First-principles data

1. ZnGeP2 (P-4m2): HSE06 calculated least direct gap 1.12 eV, calculated band gap with spin-orbit coupling 0.90 eV; vs lab value: ZnGeP2 (I-42d): smallest direct gap 2.39 eV (300 K, reflectance spectra); ZnGeP2 (chalcopyrite, I-42d): band gap 2.2 eV (0 K, direct)